PBEsol on HSE06 geometries gives the Mg(Ga)–Zn(Ga) center in hexagonal GaN (charge 0, spin 1, about Cs symmetry, nucleus: Ga with 4 N at 1.94 to 1.95 Å, 4.91 Å from the atom with the most spin, mean of 2 alike) (remark: probably depends on the cell's size; not a gapped ground state in this method; the sign means little, as η is near 1) a ⁶⁹Ga nuclear quadrupole coupling eQV_zz/h of 1.88 MHz.